DFT results

Within HSE06 hybrid DFT, LaBO<sub>3</sub> (lanthanum orthoborate) (R3m, #160) is found to have a computed bandgap energy of 5.7 eV.